Simulation summary

HSE06 predicts that interstitial H in a stack of orthorhombic Hf0.5Zr0.5O2 between TiN(111) electrodes with 5.6 more O per nm² (separation of 2.5 Å from the electrode's top atomic plane facing interface 1, areal concentration 6.3×10¹³ cm⁻²) (remark: one site in one model; run without spin; not checked against measurements) has a formation energy at the electrode's Fermi level (against H2 molecules) of 0.15 eV.
HSE06 gives La on Al's site in a stack of amorphous Al2O3 between Mo(110) electrodes with 6.2 more O per nm² (9.1 Å from the electrode's outer plane at interface 2, in the amorphous Al2O3, at a site bonded to 4 O, 8.9×10¹³ per cm²) (remark: one site in one model; the defect moves or rebonds away from this site; includes a wider rearrangement of the stack; a hybrid's energy for a metal is a doubtful reference; not checked against measurements) a formation energy at the electrode's Fermi level (against double hcp La and fcc Al) of 1.27 eV.
PBEsol predicts that interstitial F in a stack of monoclinic HfO2(010) between TiN(001) electrodes with 7.5 more O per nm² (0.6 Å from the electrode's outer plane at interface 1, 9.4×10¹³ per cm²) (remark: one site in one model; includes a wider rearrangement of the stack; not checked against measurements) has a formation energy at the electrode's Fermi level (against F2 molecules) of -2.40 eV.
r2SCAN predicts that an N vacancy in a stack of amorphous ZrO2 between TiN(001) electrodes (in the electrode's outer plane at interface 1, at a site bonded to 5 Ti, 8.6×10¹³ per cm²) (remark: one site in one model; not checked against measurements) has a formation energy at the electrode's Fermi level (against N2 molecules) of 3.05 eV.
r2SCAN predicts that N on O's site in a stack of amorphous SiO2 between TiN(001) electrodes with 1.7 more O per nm² (1.9 Å from the outermost atomic plane of the electrode at interface 1, coordinated by 2 Si and 1 Ti, 8.6×10¹³ cm⁻²) (remark: one site in one model; not checked against measurements) has a formation energy at the electrode's Fermi level (against N2 molecules and O2 molecules) of 2.90 eV.
LAK predicts that N on O's site in a stack of orthorhombic Hf0.5Zr0.5O2 between W(001) electrodes (9.0 Å from the electrode's outer plane at interface 2, in the orthorhombic Hf0.5Zr0.5O2, at a site bonded to 1 Hf + 2 Zr, 7.5×10¹³ per cm²) (remark: one site in one model; includes a wider rearrangement of the stack; not checked against measurements) has a formation energy at the electrode's Fermi level (against N2 molecules and O2 molecules) of 3.64 eV.
PBEsol predicts that oxygen vacancy in Ru(0001)/amorphous HfO2/Ru(0001) capacitor stack (interface 1, a-HfO2 side, 3.3 Å from the electrode's surface plane, site bonded to 3 Hf, 10.5×10¹³ /cm²) (remark: one site in one model; not checked against measurements) has a formation energy at the electrode's Fermi level (against O2 molecules) of 5.25 eV, a scavenging energy to move this site's O into the electrode (negative if favourable) (between the electrode's inner atoms) of 6.04 eV and an energy to move this site's O to the nearer interface (negative if favourable) of 1.63 eV.